First-principles data

r2SCAN predicts that ScReB2 (Pnma) (substrate: AlN(0001)) has a strain at the best simple match to AlN(0001) of 4.5 % and a smallest cell that fits AlN(0001) within 2% of 226 Å².